First-principles data

Within r2SCAN, Hf3Rh2Sn3 (P-62m) is found to have a resistivity times mean free path along worst axis of 23.9 ×10⁻¹⁶ Ω m².
Pd3AgZn (C2/m) was studied in r2SCAN, where its resistivity times mean free path along worst axis equals 19.0 ×10⁻¹⁶ Ω m².
Y5Ga6 (Cmmm) was studied in r2SCAN, where its resistivity times mean free path along worst axis equals 58.2 ×10⁻¹⁶ Ω m² and its spin polarisation of current equals 13 %.
HfAu4Zn5 (P4/mmm) was studied in r2SCAN, where its resistivity times mean free path along worst axis equals 13.6 ×10⁻¹⁶ Ω m².